Calculated properties

| Crystal | System | Functional | Remark | Result |
|---|---|---|---|---|
| a-SiO2 (normal density, bond-switching model) | reaction Si-O + HCl → Si-Cl + H-O of one molecule with one Si-O bond, one scissile bond of 1.62 Å selected for a low-lying transition state, with 4 O around the target Si and 2 Si around the leaving O, whose other bond is at 122° to it | rev-vdW-DF2 on r2SCAN+rVV10 geometries | barely checked against measurements; the glass is a bond-switching model; probably about 0.2 eV too low, to judge by coupled cluster on molecules; the attacked bond doesn't fully break | barrier height ΔE‡ relative to the infinitely separated molecule and glass 0.54 eV; activation energy relative to the molecule's lowest-energy state next to the bond 0.53 eV |
| Ga2O3 with an amorphous structure | O atom (bonded to 2 Ga; 2.77 Å from the defect) at an O vacancy holding one H (charge +1; as H on metal; the missing O was bonded to 3 Ga; nearest metals Ga at 1.9 Å, Ga at 2.0 Å, Ga at 2.4 Å, Ga at 2.8 Å and Ga at 3.6 Å) | r2SCAN meta-GGA | such values missed their lab check; a learned potential made the glass; the sign means little, as η is near 1 | ¹⁷O C_Q 4.65 MHz; electric-field-gradient (EFG) asymmetry η 1 |
| clean Co(0001) | surface Co atom (bonded to 9 Co, and to 2 F of the adsorbate; 0.1 Å above the adsorbate-free surface's top heavy atom) beside the adsorbed product of the step WF5* → WF4* + F* (earlier: WF6 dissociates at its bond to F), surface coverage 1.19 nm⁻² | RPBE ΔSCF on r2SCAN+rVV10 geometries | its lab check passed, but had no case like this; the product may have lower forms; about the mean of a spin-split line | cobalt 2p3/2 core-electron binding energy shift (ΔCEBE) from the same level in the substrate -0.14 eV |
| amorphous oxide with a metal composition of In:Ga:Zn = 2:1:1 | O atom (neighbours Zn at 1.90 Å (which has 4 O), Zn at 1.96 Å (4 O), Zn at 1.97 Å (3 O), In at 2.19 Å (6 O); H at 2.14 Å; 2.02 Å from the defect) at an O vacancy with one H 3.1 Å away (charge -1; as H on metal; the missing O was bonded to 1 Ga and 2 Zn; the metals nearest to the vacant site are Zn at 1.6 Å, Ga at 1.6 Å, Zn at 2.2 Å, Zn at 2.6 Å and In at 3.3 Å) | LAK ΔSCF on r2SCAN geometries | not checked against measurements; a learned potential made the glass; the structure isn't a minimum in HSE06; it may ionize in a larger cell; metals trap two of the electrons, and in HSE06 such forms are almost never as stable as charge +1; without the cell's charged background, about 0.2 eV higher per unit of positive charge | core-electron binding energy shift ΔCEBE of O 1s from the O mean in the defect-free film -0.57 eV |